With r²SCAN, we obtain for gold indium bismuth antimonide (Au9In3Bi2Sb) (R3) (remark: doubtful: the cell and its end members may not have kept one structure) an energy of mixing ΔE_mix (reference states: Au3InBi and Au3InSb, both in space group P3m1) of -1.297 meV per atom.
Calculations on gold indium bismuth antimonide (Au9In3BiSb2) (R3) with GGA-PBEsol (remark: doubtful: the cell and its end members may not have kept one structure) yield an energy of mixing ΔE_mix (reference states: Au3InBi and Au3InSb, both in space group P3m1) of -1.777 meV per atom.